DFT results

Task: estimate the LDA result for orthorhombic ordered Hf₀.₅Zr₀.₅O₂ (Pmmn, no. 59) (+1.6% biaxial strain in the (001) plane).
Answer: volume 10.9 Å³ per atom

Task: estimate the r2SCAN result for hexagonal TiGeC₂ (P6₃mc, no. 186).
Answer: calculated smallest direct gap 1.620 eV

Q: What does PBEsol give for Si8Ge7C (F-43m) (-1% biaxial strain in the (001) plane)?
A: The density is 3.952 g/cm³, the mean distance to the nearest neighbour is 2.254 Å, the shortest distance from Ge to its first shell of neighbours is 2.340 Å, the longest distance from Ge to its first shell of neighbours is 2.430 Å and the strain normal to the (001) plane is 0.848 %.

Task: estimate the GFN1-xTB (tight binding) result for trigonal ordered In₀.₂₅Ga₀.₇₅N (P3m1, no. 156).
Answer: shear modulus (Hill average) 44.59 GPa, Young's modulus (Hill average) 115.3 GPa, elastic constant C11 154.1 GPa, elastic constant C12 62.09 GPa, elastic constant C13 53.39 GPa and elastic constant C33 190.1 GPa

Q: What does PBEsol give for orthorhombic Cu₂FeSnS₄ (Fmm2, no. 42)?
A: The magnetic moment is 0.00 μB per atom.

Q: What does PBEsol give for tetragonal ScSi₂NbO₈ (I-4m2, no. 119)?
A: The calculated band gap is 2.97 eV.

Task: estimate the r2SCAN result for Mg3Al2SnO8 (Cm) (remark: doubtful).
Answer: hole mass (harmonic mean over directions) 3.091 m_e

Q: What does PET-OMat-S (machine-learned potential) give for rhombohedral ordered Ge₁.₅Sn₁.₅N₄ (R-3m, no. 166)?
A: The volume is 11.9 Å³ per atom.